{"compound": "monoclinic ZrO2", "system": "Mg_{Zr}–Mg_{Zr} center, charge -2", "method": "r2SCAN meta-GGA", "Bader charge of O (one atom 1.2 Å from the defect's centre) [e]": -1.42, "Bader charge of O (one atom 1.9 Å from the defect's centre) [e]": -0.73, "Bader charge of O (one atom 2.4 Å from the defect's centre) [e]": -1.34, "Bader charge of O (one atom 2.7 Å from the defect's centre) [e]": -1.39, "Bader charge of O (one atom 2.9 Å from the defect's centre) [e]": -1.35, "Bader charge of O (mean over 2 atoms 3.0 Å from the defect's centre) [e]": -1.35}
{"compound": "Rh1 Si1", "space_group": "No. 62", "system": "Cr_{Rh}, rich limits set by the pure elements or spontaneous vacancies, ignoring other compounds", "method": "PBEsol on r2SCAN geometries", "remark": "not checked against measurements", "solution energy (Rh-rich, Cr from bulk Cr) [eV]": 1.75, "solution energy (Si-rich, Cr from bulk Cr) [eV]": -0.03}